First-principles data

* Ni₁₀MgSc (Pmmm): r²SCAN+SOC magnetic anisotropy energy density 0.50 MJ/m³, E_MCA 0.047 meV per magnetic atom, anisotropy field 3.7 T, hardness parameter κ 2.32, upper bound on (BH)_max 23 kJ/m³, spin magnetisation 0.34 T
* Al₁₁PdSr (C2/m): r2SCAN Pd 4d orbital occupancy per atom 9.3, occupied Pd 4d band center relative to the Fermi level -4.57 eV, Al 3p orbital occupancy per atom 2.2, occupied Al 3p band center relative to the Fermi level -4.17 eV